DFT results

We ran r²SCAN on tetragonal SrCaHo2Sb2Se2 (I4/mmm, #139) (face: (0 0 1)) and found that its average surface energy of the equilibrium crystal shape is 0.48 J m-2, its surface area fraction of the dominant form on the equilibrium crystal shape is 60 %, its flatness of the equilibrium crystal shape is 1.33, its degree of elongation of the equilibrium particle shape is 1, its sphericity of the equilibrium crystal shape is 0.80 and its formation energy at a particle size of 5 nm is -1.640 eV/atom.
We ran r²SCAN on orthorhombic La4Co3Si3 (Amm2, #38) and found that its average surface energy of the equilibrium crystal shape is 0.75 J m-2, its surface area fraction of the dominant form on the equilibrium crystal shape is 53 %, its flatness of the equilibrium crystal shape is 2.42, its degree of elongation of the equilibrium particle shape is 1.01, its sphericity of the equilibrium crystal shape is 0.80 and its formation energy at a particle size of 5 nm is -0.370 eV/atom.